With PBE+D3(BJ), we obtain for rhombohedral Al2PAs (space group R3m, rhombohedral) a lowest zone-center optical phonon frequency (negative if imaginary) of 88.64 cm-1.